{"formula": "the product complex of the gas-phase ligand exchange ZrF4 + SiH2I2 → ZrF3I + SiH2FI", "case": "singlet", "xc": "ωB97X-D3(BJ)", "Si-F distance (bond that the reaction forms) [Å]": 1.64, "Si-F Mayer bond order (bond that the reaction forms)": 0.88}